DFT results

trinickel silicide [Pm3̄m], Ag dopant on a Si site (AgSi); PBEsol on r2SCAN geometries (remark: not checked against measurements); defect formation energy of dissolved Ag, chemical potentials fixed by bulk Ag and bulk Si: 3.60 eV